DFT results

HSE06 predicts that Cd2ZnTe2Se (No. 36) has an electronic contribution to the dielectric constant of 6.75, a refractive index (RI) of 2.60, a refractive index anisotropy (Δn) of 0.026, a sub-gap reflectivity R of 0.197 and an electronic polarisability of 28.3 Å³ per formula unit.